Relaxed structures from a DFT study of CH3CH(CH2)CH3 adsorbed on Al-terminated Ni2Al3(10-11)

They can include metastable forms and reference structures, such as a clean host or a free molecule. Learned potentials proposed many of the starting structures, and made any amorphous part.

A slab (Al60C4H9Ni30), relaxed in rev-vdW-DF2 with the first 50 atoms held:
103
Lattice="11.7163 0 0 -5.5533 10.3166 0 0 0 27.5" pbc="T T F"
Al 5.361 1.13 6
Al 1.908 3.193 6
Al -1.546 5.256 6
Al 6.716 7.32 6
Al 3.262 9.383 6
Al 2.685 0.572 6.108
Al 8.154 1.882 6.054
Al -0.769 2.635 6.108
Al 4.7 3.946 6.054
Al 7.493 4.698 6.108
Al 1.246 6.009 6.054
Al 4.039 6.762 6.108
Al -2.208 8.072 6.054
Al 0.585 8.825 6.108
Al 6.055 10.136 6.054
Ni 9.837 0.777 7.418
Ni 6.383 2.841 7.418
Ni 2.929 4.904 7.418
Ni -0.524 6.967 7.418
Ni -3.978 9.031 7.418
Ni 7.162 0.221 7.528
Ni 3.708 2.284 7.528
Ni 0.254 4.348 7.528
Ni -3.2 6.411 7.528
Ni 5.063 8.474 7.528
Al 2.598 0.427 8.839
Al -0.856 2.49 8.839
Al 7.407 4.553 8.839
Al 3.953 6.617 8.839
Al 0.499 8.68 8.839
Al 5.391 1.179 8.892
Al 8.184 1.932 8.946
Al 1.937 3.243 8.892
Al 4.73 3.995 8.946
Al -1.517 5.306 8.892
Al 1.276 6.059 8.946
Al 6.746 7.369 8.892
Al -2.178 8.122 8.946
Al 3.292 9.433 8.892
Al 6.085 10.185 8.946
Ni 7.074 0.074 10.257
Ni 3.62 2.138 10.257
Ni 0.166 4.201 10.257
Ni -3.287 6.264 10.257
Ni 4.975 8.328 10.257
Ni 0.945 1.582 10.366
Ni 9.207 3.645 10.366
Ni 5.753 5.708 10.366
Ni 2.299 7.771 10.366
Ni -1.155 9.835 10.366
Al 8.097 1.811 11.636
Al 4.645 3.873 11.633
Al 1.206 5.923 11.639
Al -2.243 7.987 11.635
Al 2.614 0.448 11.708
Al -0.844 2.517 11.711
Al 7.413 4.583 11.723
Al 6.793 7.412 11.742
Al 0.519 8.694 11.716
Al 3.307 9.495 11.739
Al 6.003 10.048 11.654
Al 5.409 1.219 11.776
Al 1.961 3.28 11.757
Al -1.491 5.342 11.772
Al 3.991 6.681 11.785
Ni 9.895 0.864 13.246
Ni 0.832 1.394 13.208
Ni 9.082 3.456 13.214
Ni 2.964 4.972 13.233
Ni 5.613 5.524 13.232
Ni 2.206 7.555 13.241
Ni -3.926 9.121 13.246
Ni -1.262 9.638 13.209
Ni 6.437 2.912 13.27
Ni -0.485 7.047 13.268
Al 7.984 1.548 14.399
Al 1.887 3.175 14.449
Al 4.514 3.633 14.382
Al 1.062 5.716 14.414
Al 6.627 7.343 14.412
Al -2.413 7.766 14.398
Al 0.659 8.892 14.45
Al 3.334 9.308 14.405
Al 2.732 0.639 14.46
Al 5.356 1.093 14.487
Al -0.737 2.704 14.468
Al 7.512 4.791 14.468
Al -1.573 5.233 14.48
Al 5.914 9.894 14.457
Al 3.975 6.633 14.751
H 1.666 6.04 16.453
C 3.822 6.3 16.744
H 4.345 5.339 16.921
H 2.113 8.402 17.21
C 2.396 6.237 17.302
H 4.406 7.061 17.291
H 2.429 4.112 17.791
C 1.96 7.567 17.913
H 0.897 7.553 18.202
C 2.182 5.073 18.27
H 1.138 5.023 18.619
H 2.558 7.778 18.815
H 2.836 5.19 19.149

A slab (Al60C4H9Ni30), relaxed in rev-vdW-DF2 with the first 50 atoms held:
103
Lattice="11.7163 0 0 -5.5533 10.3166 0 0 0 27.5" pbc="T T F"
Al 5.361 1.13 6
Al 1.908 3.193 6
Al -1.546 5.256 6
Al 6.716 7.32 6
Al 3.262 9.383 6
Al 2.685 0.572 6.108
Al 8.154 1.882 6.054
Al -0.769 2.635 6.108
Al 4.7 3.946 6.054
Al 7.493 4.698 6.108
Al 1.246 6.009 6.054
Al 4.039 6.762 6.108
Al -2.208 8.072 6.054
Al 0.585 8.825 6.108
Al 6.055 10.136 6.054
Ni 9.837 0.777 7.418
Ni 6.383 2.841 7.418
Ni 2.929 4.904 7.418
Ni -0.524 6.967 7.418
Ni -3.978 9.031 7.418
Ni 7.162 0.221 7.528
Ni 3.708 2.284 7.528
Ni 0.254 4.348 7.528
Ni -3.2 6.411 7.528
Ni 5.063 8.474 7.528
Al 2.598 0.427 8.839
Al -0.856 2.49 8.839
Al 7.407 4.553 8.839
Al 3.953 6.617 8.839
Al 0.499 8.68 8.839
Al 5.391 1.179 8.892
Al 8.184 1.932 8.946
Al 1.937 3.243 8.892
Al 4.73 3.995 8.946
Al -1.517 5.306 8.892
Al 1.276 6.059 8.946
Al 6.746 7.369 8.892
Al -2.178 8.122 8.946
Al 3.292 9.433 8.892
Al 6.085 10.185 8.946
Ni 7.074 0.074 10.257
Ni 3.62 2.138 10.257
Ni 0.166 4.201 10.257
Ni -3.287 6.264 10.257
Ni 4.975 8.328 10.257
Ni 0.945 1.582 10.366
Ni 9.207 3.645 10.366
Ni 5.753 5.708 10.366
Ni 2.299 7.771 10.366
Ni -1.155 9.835 10.366
Al 8.104 1.798 11.638
Al 4.649 3.868 11.643
Al -2.25 7.989 11.647
Al 6.004 10.05 11.64
Al 2.606 0.441 11.704
Al -0.83 2.532 11.734
Al 1.98 3.286 11.748
Al 7.416 4.571 11.706
Al 1.181 5.901 11.716
Al 3.955 6.619 11.696
Al 0.503 8.688 11.703
Al 5.415 1.219 11.776
Al -1.5 5.363 11.751
Al 6.772 7.41 11.775
Al 3.313 9.471 11.763
Ni 0.823 1.393 13.191
Ni 9.101 3.454 13.186
Ni 5.658 5.519 13.209
Ni 2.202 7.601 13.191
Ni -1.275 9.663 13.209
Ni 9.882 0.852 13.26
Ni 6.42 2.941 13.279
Ni 2.939 5.024 13.293
Ni -0.427 7.03 13.292
Ni -3.905 9.112 13.282
Al 2.725 0.718 14.44
Al 7.983 1.617 14.412
Al 1.764 3.272 14.412
Al 4.47 3.661 14.392
Al 7.597 4.795 14.444
Al -1.417 5.172 14.421
Al 4.115 6.851 14.427
Al -2.341 7.745 14.406
Al 0.627 8.922 14.434
Al 5.89 9.841 14.414
Al 5.344 1.128 14.485
Al -0.781 2.62 14.528
Al 6.736 7.297 14.481
Al 3.245 9.376 14.455
Al 1.223 5.976 14.801
H 3.561 6.529 16.478
C 1.406 6.304 16.791
H 0.917 7.279 16.984
H 3.076 4.152 17.159
H 0.804 5.555 17.336
C 2.84 6.318 17.332
C 3.261 4.959 17.887
H 2.866 8.425 17.886
H 4.329 4.944 18.156
C 3.096 7.444 18.333
H 4.145 7.457 18.669
H 2.676 4.725 18.792
H 2.451 7.317 19.217

A slab (Al60C4H9Ni30), relaxed in rev-vdW-DF2 with the first 50 atoms held:
103
Lattice="11.7163 0 0 -5.5533 10.3166 0 0 0 27.5" pbc="T T F"
Al 5.361 1.13 6
Al 1.908 3.193 6
Al -1.546 5.256 6
Al 6.716 7.32 6
Al 3.262 9.383 6
Al 2.685 0.572 6.108
Al 8.154 1.882 6.054
Al -0.769 2.635 6.108
Al 4.7 3.946 6.054
Al 7.493 4.698 6.108
Al 1.246 6.009 6.054
Al 4.039 6.762 6.108
Al -2.208 8.072 6.054
Al 0.585 8.825 6.108
Al 6.055 10.136 6.054
Ni 9.837 0.777 7.418
Ni 6.383 2.841 7.418
Ni 2.929 4.904 7.418
Ni -0.524 6.967 7.418
Ni -3.978 9.031 7.418
Ni 7.162 0.221 7.528
Ni 3.708 2.284 7.528
Ni 0.254 4.348 7.528
Ni -3.2 6.411 7.528
Ni 5.063 8.474 7.528
Al 2.598 0.427 8.839
Al -0.856 2.49 8.839
Al 7.407 4.553 8.839
Al 3.953 6.617 8.839
Al 0.499 8.68 8.839
Al 5.391 1.179 8.892
Al 8.184 1.932 8.946
Al 1.937 3.243 8.892
Al 4.73 3.995 8.946
Al -1.517 5.306 8.892
Al 1.276 6.059 8.946
Al 6.746 7.369 8.892
Al -2.178 8.122 8.946
Al 3.292 9.433 8.892
Al 6.085 10.185 8.946
Ni 7.074 0.074 10.257
Ni 3.62 2.138 10.257
Ni 0.166 4.201 10.257
Ni -3.287 6.264 10.257
Ni 4.975 8.328 10.257
Ni 0.945 1.582 10.366
Ni 9.207 3.645 10.366
Ni 5.753 5.708 10.366
Ni 2.299 7.771 10.366
Ni -1.155 9.835 10.366
Al 8.097 1.81 11.633
Al 4.662 3.863 11.633
Al 1.213 5.925 11.636
Al 5.994 10.066 11.635
Al 2.61 0.453 11.707
Al -0.854 2.515 11.716
Al -1.465 5.351 11.732
Al 3.977 6.637 11.725
Al 6.763 7.435 11.731
Al -2.259 7.985 11.655
Al 0.516 8.701 11.71
Al 5.413 1.216 11.761
Al 1.963 3.278 11.776
Al 7.448 4.622 11.792
Al 3.309 9.473 11.775
Ni 0.822 1.395 13.207
Ni 6.422 2.906 13.236
Ni 9.057 3.457 13.248
Ni 5.664 5.489 13.242
Ni -0.477 7.06 13.249
Ni 2.193 7.569 13.218
Ni -3.924 9.122 13.24
Ni -1.266 9.651 13.206
Ni 9.889 0.852 13.27
Ni 2.963 4.986 13.268
Al 7.967 1.561 14.388
Al -0.74 2.741 14.447
Al 4.507 3.64 14.386
Al -1.673 5.298 14.393
Al 1.023 5.692 14.397
Al 6.793 7.246 14.391
Al 5.887 9.809 14.399
Al 2.715 0.641 14.462
Al 5.342 1.109 14.46
Al 1.88 3.169 14.488
Al 4.118 6.816 14.47
Al -2.348 7.851 14.463
Al 0.635 8.893 14.462
Al 3.263 9.342 14.483
Al 7.407 4.546 14.791
H 8.803 2.333 16.732
H 6.018 4.034 16.849
C 7 4.551 16.787
H 6.783 5.608 17.033
H -1.872 4.66 17.084
H 7.275 1.903 17.56
C 8.206 2.484 17.655
C 7.926 3.972 17.868
C -2.487 4.76 17.997
H -2.68 5.834 18.151
H 8.795 2.054 18.48
H 7.399 4.06 18.84
H -1.879 4.394 18.84

A slab (Al60C4H9Ni30), relaxed in rev-vdW-DF2 with the first 50 atoms held:
103
Lattice="11.7163 0 0 -5.5533 10.3166 0 0 0 27.5" pbc="T T F"
Al 5.361 1.13 6
Al 1.908 3.193 6
Al -1.546 5.256 6
Al 6.716 7.32 6
Al 3.262 9.383 6
Al 2.685 0.572 6.108
Al 8.154 1.882 6.054
Al -0.769 2.635 6.108
Al 4.7 3.946 6.054
Al 7.493 4.698 6.108
Al 1.246 6.009 6.054
Al 4.039 6.762 6.108
Al -2.208 8.072 6.054
Al 0.585 8.825 6.108
Al 6.055 10.136 6.054
Ni 9.837 0.777 7.418
Ni 6.383 2.841 7.418
Ni 2.929 4.904 7.418
Ni -0.524 6.967 7.418
Ni -3.978 9.031 7.418
Ni 7.162 0.221 7.528
Ni 3.708 2.284 7.528
Ni 0.254 4.348 7.528
Ni -3.2 6.411 7.528
Ni 5.063 8.474 7.528
Al 2.598 0.427 8.839
Al -0.856 2.49 8.839
Al 7.407 4.553 8.839
Al 3.953 6.617 8.839
Al 0.499 8.68 8.839
Al 5.391 1.179 8.892
Al 8.184 1.932 8.946
Al 1.937 3.243 8.892
Al 4.73 3.995 8.946
Al -1.517 5.306 8.892
Al 1.276 6.059 8.946
Al 6.746 7.369 8.892
Al -2.178 8.122 8.946
Al 3.292 9.433 8.892
Al 6.085 10.185 8.946
Ni 7.074 0.074 10.257
Ni 3.62 2.138 10.257
Ni 0.166 4.201 10.257
Ni -3.287 6.264 10.257
Ni 4.975 8.328 10.257
Ni 0.945 1.582 10.366
Ni 9.207 3.645 10.366
Ni 5.753 5.708 10.366
Ni 2.299 7.771 10.366
Ni -1.155 9.835 10.366
Al 8.111 1.8 11.644
Al 4.648 3.86 11.638
Al 1.196 5.924 11.639
Al -2.26 7.995 11.648
Al 2.606 0.435 11.704
Al -0.855 2.495 11.696
Al 7.418 4.569 11.706
Al 3.977 6.659 11.735
Al 6.788 7.413 11.747
Al 0.507 8.693 11.703
Al 5.989 10.027 11.718
Al 5.415 1.22 11.775
Al 1.957 3.278 11.769
Al -1.492 5.347 11.775
Al 3.308 9.49 11.751
Ni 0.848 1.415 13.182
Ni 9.086 3.468 13.21
Ni 5.635 5.523 13.181
Ni 2.193 7.577 13.191
Ni -1.248 9.647 13.203
Ni 9.939 0.842 13.297
Ni 6.455 2.919 13.281
Ni 2.972 4.976 13.263
Ni -0.491 7.071 13.284
Ni -3.974 9.152 13.299
Al 2.752 0.645 14.443
Al 8.009 1.536 14.394
Al -0.716 2.747 14.42
Al 4.549 3.671 14.414
Al 7.527 4.838 14.442
Al 1.066 5.729 14.41
Al 6.568 7.399 14.41
Al -2.439 7.803 14.409
Al 0.698 8.933 14.436
Al 3.409 9.29 14.418
Al 5.364 1.113 14.482
Al 1.909 3.171 14.469
Al -1.577 5.262 14.481
Al 4.028 6.737 14.533
Al 6.049 10.139 14.821
H 9.95 1.967 16.721
C 6.192 10.159 16.838
H 0.79 0.592 17.139
H 6.631 9.175 17.091
H 4.077 9.834 17.165
C 10.467 0.058 17.662
C 10.085 1.535 17.731
H -0.841 2.119 18.23
H 9.143 1.692 18.28
H 5.262 8.717 19.039
C 5.043 9.795 19.076
H 5.867 10.287 19.618
H 4.119 9.937 19.658

A slab (Al60C4H9Ni30), relaxed in rev-vdW-DF2 with the first 50 atoms held:
103
Lattice="11.7163 0 0 -5.5533 10.3166 0 0 0 27.5" pbc="T T F"
Al 5.361 1.13 6
Al 1.908 3.193 6
Al -1.546 5.256 6
Al 6.716 7.32 6
Al 3.262 9.383 6
Al 2.685 0.572 6.108
Al 8.154 1.882 6.054
Al -0.769 2.635 6.108
Al 4.7 3.946 6.054
Al 7.493 4.698 6.108
Al 1.246 6.009 6.054
Al 4.039 6.762 6.108
Al -2.208 8.072 6.054
Al 0.585 8.825 6.108
Al 6.055 10.136 6.054
Ni 9.837 0.777 7.418
Ni 6.383 2.841 7.418
Ni 2.929 4.904 7.418
Ni -0.524 6.967 7.418
Ni -3.978 9.031 7.418
Ni 7.162 0.221 7.528
Ni 3.708 2.284 7.528
Ni 0.254 4.348 7.528
Ni -3.2 6.411 7.528
Ni 5.063 8.474 7.528
Al 2.598 0.427 8.839
Al -0.856 2.49 8.839
Al 7.407 4.553 8.839
Al 3.953 6.617 8.839
Al 0.499 8.68 8.839
Al 5.391 1.179 8.892
Al 8.184 1.932 8.946
Al 1.937 3.243 8.892
Al 4.73 3.995 8.946
Al -1.517 5.306 8.892
Al 1.276 6.059 8.946
Al 6.746 7.369 8.892
Al -2.178 8.122 8.946
Al 3.292 9.433 8.892
Al 6.085 10.185 8.946
Ni 7.074 0.074 10.257
Ni 3.62 2.138 10.257
Ni 0.166 4.201 10.257
Ni -3.287 6.264 10.257
Ni 4.975 8.328 10.257
Ni 0.945 1.582 10.366
Ni 9.207 3.645 10.366
Ni 5.753 5.708 10.366
Ni 2.299 7.771 10.366
Ni -1.155 9.835 10.366
Al 8.094 1.812 11.636
Al 4.646 3.874 11.631
Al 1.208 5.925 11.633
Al -2.244 7.989 11.634
Al 2.615 0.447 11.71
Al -0.845 2.515 11.709
Al 7.41 4.582 11.722
Al 6.793 7.411 11.742
Al 0.522 8.7 11.722
Al 3.309 9.498 11.733
Al 6.004 10.047 11.654
Al 5.409 1.22 11.773
Al 1.959 3.279 11.761
Al -1.49 5.341 11.773
Al 3.994 6.684 11.792
Ni 9.893 0.866 13.243
Ni 0.832 1.393 13.208
Ni 9.083 3.46 13.209
Ni 2.966 4.967 13.243
Ni 5.602 5.519 13.25
Ni 2.206 7.556 13.228
Ni -3.929 9.122 13.248
Ni -1.259 9.632 13.214
Ni 6.438 2.912 13.268
Ni -0.491 7.049 13.264
Al 7.99 1.558 14.4
Al 4.51 3.612 14.378
Al 1.052 5.708 14.387
Al 6.607 7.349 14.411
Al -2.424 7.762 14.397
Al 3.334 9.308 14.395
Al 2.738 0.642 14.46
Al 5.368 1.083 14.48
Al -0.74 2.704 14.462
Al 1.882 3.17 14.458
Al 7.512 4.794 14.464
Al -1.577 5.234 14.482
Al 0.661 8.874 14.47
Al 5.912 9.901 14.461
Al 3.944 6.61 14.78
H 5.049 4.21 16.669
C 3.712 6.63 16.794
H 2.592 4.781 16.956
H 2.904 7.37 16.96
H 4.616 7.077 17.25
C 3.366 5.329 17.535
C 4.584 4.417 17.656
H 4.333 3.446 18.11
H 5.371 4.897 18.262
H 1.864 6.218 18.846
C 2.775 5.606 18.922
H 2.515 4.671 19.444
H 3.498 6.156 19.547
